Simulation summary

Formula; Space group; Case; Functional; Remark; Substitution energy E_sub [eV]
Sc3In7; No. 2; Sc-site Hf (Hf_Sc) (next to 10 In and 2 Sc), 1/9 substitution; r2SCAN; -; 0.74
La2Pd4AgSi3; No. 115; Si-site Al (Al_Si) (4-fold site), 1/12 substitution; r2SCAN+SOC; -; -0.15
KBaSb; F-43m; Si substituting for Sb, 1 in 8; MACE-MPA-0 (machine-learned potential); -; 2.53
YScCu2O2Se2; No. 99; Y-site Ca (Ca_Y), 1/4 substitution; PBEsol; -; 1.39
monoclinic As2Se3; P21/c; I substituting for Se (site 2 of 3), 1 in 24; rVV10; -; 0.22
Hf2TiSe4Te2; No. 12; Hf-site La (La_Hf), 1/6 substitution; r2SCAN+D3(BJ); -; -0.01
NaAlSi; No. 129; Si-site Ge (Ge_Si), 1/8 substitution; MACE-MPA-0 (machine-learned potential); -; -0.34
ordered Mg0.75Cd0.25Se; No. 215; Se-site As (As_Se), 1/16 substitution; HSE06; doubtful: a missing or small moment may come from starting with too little spin, or none; 3.30
BaSbAs; No. 156; As-site Ni (Ni_As), 1/9 substitution; optB88-vdW; doubtful: it includes the strain energy of another functional's geometry; 0.67
Pb6STe5; No. 2; Pb-site Na (Na_Pb) (next to 1 S and 5 Te), 1/12 substitution; r2SCAN; doubtful; -0.54
CsRbCd2P2; P-3m1; Sb substituting for P, 1 in 8; LDA; doubtful: it includes the strain energy of another functional's geometry; 0.05
InGaZnO4; No. 160; In-site Ca (Ca_In), 1/4 substitution; PET-OMat-S (machine-learned potential); -; -1.48